{"formula": "bilayer of α-In2Se3 (fourfold side down) on α-In2Se3 (fourfold side up) midway between AcBbA BcCaB and AcBbA CaAbC stacking", "case": "at 8 GPa vertical pressure, sites listed from the bottom up, capitals for anions", "xc": "HSE06-D3(BJ) on r2SCAN+rVV10 geometries", "remark": "not checked against measurements; a layer's own planes slip at some shifts, so it may keep its form only by symmetry; the stacking is a saddle in r2SCAN+rVV10 once the layers' own planes may shear; sensitive to the layer spacing, which this method didn't relax", "energy (enthalpy) relative to AcBbA BcCaB stacking [meV per unit cell]": 111.39}